{"formula": "H at an interstitial site in amorphous In-Ga oxide (In:Ga = 1:5 at. ratio)", "case": "simulation cell of 180 atoms, sample ID 6", "xc": "r2SCAN + transition-state theory", "remark": "a learned potential made the glass; not checked against measurements", "H/D isotope effect on diffusivity (DH/DD) at 100 °C": 1.6, "H/D isotope effect on diffusivity (DH/DD) at 200 °C": 1.5}
{"formula": "interstitial H in amorphous In-Si-Zn-O with an In:Si:Zn atomic ratio of 3:1:2", "case": "simulation cell of 145 atoms, sample ID 5", "xc": "r2SCAN + transition-state theory", "remark": "a learned potential made the glass; not checked against measurements", "H/D isotope effect on diffusivity (DH/DD) at 100 °C": 2.4, "H/D isotope effect on diffusivity (DH/DD) at 200 °C": 1.9, "H/D isotope effect on diffusivity (DH/DD) at 300 °C": 1.7, "H/D isotope effect on diffusivity (DH/DD) at 400 °C": 1.6}
{"formula": "interstitial H in amorphous In-Ga-Zn-O with an In:Ga:Zn atomic ratio of 1:2:1", "case": "simulation cell of 171 atoms, sample ID 3", "xc": "r2SCAN + transition-state theory", "remark": "a learned potential made the glass; not checked against measurements", "H/D isotope effect on diffusivity (DH/DD) at 100 °C": 2.5, "H/D isotope effect on diffusivity (DH/DD) at 200 °C": 2.1, "H/D isotope effect on diffusivity (DH/DD) at 300 °C": 1.8, "H/D isotope effect on diffusivity (DH/DD) at 400 °C": 1.7}